DFT results

Calculations on Se substituting for O in Cu2CdO4 (space group I41/a) (12.5% Se) with DFT (PBEsol) yield a theoretical widest gap near the Fermi level of 0.215 eV and a theoretical gap between filled and empty levels of 0.215 eV.

Calculations on tetragonal AlFeMnMo (space group P4mm, No. 99) with DFT (PBEsol) yield a density of states within about 0.4 eV of the Fermi level of 0.616 states/eV per atom.

With r2SCAN meta-GGA, we obtain for tetragonal InPd4PtGe (space group P4/mmm, No. 123) a lattice constant a of 4.013 Å and a lattice constant c of 7.026 Å.

With PBEsol+DMFT, we obtain for tetragonal GaCo4Sc5 (space group P4/mmm, No. 123) a largest lasting moment of a d shell in the paramagnet of 0.232 μB, a largest instantaneous moment of a d shell of 1.427 μB and a mass enhancement of the quasiparticles of 1.440.

With r²SCAN+D3(BJ), we obtain for monoclinic W2Ca2N5(001) surface (space group C2/m, No. 12) (5.7 Å film) a theoretical band gap of 0.0 eV.

With r2SCAN meta-GGA, we obtain for hexagonal InAgSr(10-10) surface (space group P-62m, No. 189) (6.7 Å film) a mean distance to the nearest neighbour of 2.987 Å, a distance between the film's outermost nuclei of 5.454 Å and a shortest distance between two atoms of 2.905 Å.

With HSE06 hybrid DFT, we obtain for monoclinic HfY4C3N2 (space group Cm, No. 8) a theoretical band gap of 0.0 eV.

Calculations on orthorhombic Pt2B (space group Fddd, No. 70) with PET-MAD-S 1.6 (machine-learned potential) (remark: without LO-TO splitting) yield a highest zone-center phonon frequency of 527 cm-1.

With r2SCAN meta-GGA, we obtain for triclinic ordered Pd2Al0.5Ga0.5S3 (space group P1, No. 1) a volume of 19 Å³/atom.

With HISS, we obtain for trigonal Ni2HfAs2(11-20) surface (space group P-3m1, No. 164) (7.9 Å film) a work function of 4.8 eV.

With r2SCAN meta-GGA, we obtain for a two-dimensional (2D) nanosheet of monoclinic V2Se3 (space group C2/m, No. 12) (2 layers) a theoretical band gap of 0.0 eV.

Calculations on a neutral Ta-on-Sr antisite (site 1 of 2) in trigonal Ti2TaSr3O9 (space group P-3m1, No. 164) (45-atom cell, from the pure elements) with DFT (PBEsol) yield a formation energy of 6.4 eV.

With r²SCAN+rVV10+SOC, we obtain for Zr substituting for Y in hcp Y (space group P63/mmc) (1 in 36) a density of states within about 0.4 eV of the Fermi level of 1.581 states/eV per atom.

Calculations on orthorhombic Sc2Si3(100) surface (space group Fdd2, No. 43) (4.5 Å film) with r2SCAN meta-GGA yield a density of states within about 0.2 eV of the Fermi level of 0.658 states/eV per atom.

With HSE06 hybrid DFT, we obtain for Hf3Cu2Al7 (space group R-3m) a theoretical band gap of 0.0 eV.

With r²SCAN+rVV10, we obtain for a neutral Mn vacancy in MnRh5Cu2 (space group I4/mmm) (32-atom cell, from the pure elements) a formation energy of 3.0 eV.

With HSE06 hybrid DFT, we obtain for O substituting for N (next to 4 Hf and 2 W) in HfW3N2 (space group P4mm) (1 in 8) a density of states within about 0.4 eV of the Fermi level of 0.243 states/eV per atom.

With r²SCAN+D3(BJ), we obtain for monoclinic W3Mo3TaNb2 (space group Cm, No. 8) a density of states within about 0.4 eV of the Fermi level of 0.468 states/eV per atom.

With BEEF-vdW, we obtain for Mn2PdPtTe8 (space group C2/m) a net magnetic moment of 0.4 μB/atom.

With PBEsol+DMFT, we obtain for orthorhombic Fe5HfB2 (space group Immm, No. 71) a largest lasting moment of a d shell in the paramagnet of 1.215 μB and a largest instantaneous moment of a d shell of 2.048 μB.

With DFT (PBEsol), we obtain for a substitutional As impurity at the Ge site (site 1 of 5) in triclinic ordered Sn0.5Si3Ge2.5C (space group P1, No. 1) (1 in 10) a density of states within about 0.4 eV of the Fermi level of 0.162 states/eV per atom.

With TASK, we obtain for monoclinic SrSbS2I (space group P21/m, No. 11) a theoretical smallest direct gap of 2.931 eV.

With r2SCAN meta-GGA, we obtain for orthorhombic Cu2Ba2SO3 (space group Fmmm, No. 69) (remark: doubtful: the cell and its end members may not have kept one structure) an energy of mixing from BaCuO2 and BaCuS2 in the P4/mmm structure of 152.3 meV/atom.

With r2SCAN meta-GGA, we obtain for orthorhombic ordered Cd0.2Hg0.8Se0.4Te0.6 (space group F222, No. 22) a lattice constant a of 6.431 Å, a lattice constant b of 6.434 Å and a lattice constant c of 31.91 Å.

Calculations on a neutral Mn-on-Cu antisite in CuMnSeTe (space group Cm) (32-atom cell, from the pure elements) with PET-OMat-S (machine-learned potential) yield a formation energy of -0.2 eV.

Calculations on Ta2Fe7NiRh2 (space group P21) (middle pair) with CHGNet 0.3.0 (machine-learned potential) yield an interaction energy of the pair (negative for attraction) of -0.009 eV.

Calculations on a neutral Si-site vacancy in tetragonal Tl2MgSiTe4 (space group I-42m, No. 121) (32-atom cell) with HSE06 hybrid DFT yield a theoretical widest gap near the Fermi level of 0.898 eV and a theoretical gap between filled and empty levels of 0.898 eV.

Calculations on hexagonal Cu3AgCo3 (space group P63mc, No. 186) with TM (remark: doubtful: it includes the strain energy of another functional's geometry) yield a formation energy of 0.2 eV/atom.

Calculations on the (100) surface of Sr2Cu2Zn (space group Immm) (8.5 Å film) with rMS-RPBEl (remark: doubtful: it includes the strain energy of another functional's geometry) yield a surface energy of 0.7 J/m2.

Calculations on Cd substituting for Zn (next to 3 Hf, 8 Ni and 3 Zn) in HfNi3Zn2 (space group P-3m1) (1 in 12) with DFT (PBEsol) yield a density of states within about 0.4 eV of the Fermi level of 0.597 states/eV per atom.

Calculations on orthorhombic PbCaO3(001) surface (11.3 Å film) with MS0 yield an ionization energy of 6.1 eV.

Calculations on a neutral Ga-site vacancy (5-fold site) in tetragonal Ga3ZnCa (space group I-4m2, No. 119) (25-atom cell) with r2SCAN meta-GGA yield a mean outward shift of the defect site's first shell of neighbours of -0.216 Å and a largest shift of a host atom of 0.258 Å.